First-principles data

Within HSE06, a Na interstitial (Na(i)) in MgZnO2 in Pmc2_1, no. 26 (an ordered alloy) is found to have a closest sodium–oxygen distance, charge state +1 of 2.16 Å. Within DD-RSH-CAM, a Na-on-Al substitution (Na(Al)) in normal spinel magnesium aluminium oxide is found to have a closest sodium–oxygen distance, charge state +1 of 2.10 Å and an off-center distance of the Na dopant, charge state +1 of 0.06 Å. Within r2SCAN, a Na-on-Dy substitution (Na(Dy)) in dysprosium sesquioxide (Dy2O3) in Ia-3, no. 206 (on the 8a site with 6 O neighbours at a mean 2.28 Å) is found to have a closest sodium–oxygen distance, charge state -1 of 2.37 Å and an off-center distance of the Na dopant, charge state -1 of 0.10 Å.